Formula & Case & Method & Remark & Result \\
\hline
Y-doped tetragonal (P42/nmc) Hf0.5Zr0.5O2 with Y on 6.25% of cation sites and compensating vacancies on 1.56% of O sites & coherent with the (111) plane of the polar phase at -1% biaxial strain, in its own most stable orientation, one SQS supercell (Hf15Zr15Y2O63) & DFT (LDA) & not checked against measurements & mean optical permittivity 5.34 \\
CH3I adsorbed on Si-terminated PtSi(011) (axes b < a < c) & - & rev-vdW-DF2 & this method missed its lab check & adsorption energy (negative if bound) -0.54 eV; formation energy (against CH4(g), HI(g) and H2(g)) 0.12 eV \\
beta-trisilicon tetranitride & Au_Si center, charge -2, spin 1/2, about C1 symmetry, nucleus: Si with 4 N at 1.65 to 1.75 Å, 3.17 Å from the atom with the most spin & r²SCAN on HSE06 geometries & the isotropic part lacks core polarization & isotropic ²⁹Si hyperfine coupling a 4.11 MHz; axial ²⁹Si hyperfine coupling b (A∥ = a + 2b) -0.67 MHz \\
dissociation of adsorbed MoI into adsorbed Mo and I on Si-terminated Mo3Si(110) & - & rev-vdW-DF2 & this method puts whole depositions too far uphill & reaction energy (each species adsorbed separately) 0.73 eV \\